{"compound": "Sc5RhPd4", "space_group": "P4/mmm, #123", "method": "r2SCAN meta-GGA", "formation energy per atom [eV atom⁻¹]": -0.96}
{"compound": "YCuAlGa", "space_group": "Cmc21", "method": "r2SCAN meta-GGA", "formation energy per atom [eV atom⁻¹]": -0.53}
{"compound": "Ti2MoRh", "space_group": "Fm-3m, #225", "method": "HSE06 hybrid DFT", "remark": "doubtful: it includes the strain energy of another functional's geometry", "formation energy per atom [eV atom⁻¹]": -0.61}
{"compound": "TaNO2F6", "space_group": "C2/m", "method": "r2SCAN+D3(BJ)", "formation energy per atom [eV atom⁻¹]": -2.31}
{"compound": "LiHf2Cl6", "space_group": "P-31m, #162", "method": "GGA-PBEsol", "formation energy per atom [eV atom⁻¹]": -1.60}
{"compound": "HfNb2N", "space_group": "P4/nmm, #129", "method": "AM05", "remark": "doubtful: it includes the strain energy of another functional's geometry", "formation energy per atom [eV atom⁻¹]": -0.87}
{"compound": "Mo3CrAl2C2", "space_group": "P3m1, #156", "method": "BEEF-vdW", "formation energy per atom [eV atom⁻¹]": -0.18}
{"compound": "Fe4MnRuPt4Ni2", "space_group": "P4mm, #99", "method": "PET-OMat-S (machine-learned potential)", "formation energy per atom [eV atom⁻¹]": -0.11}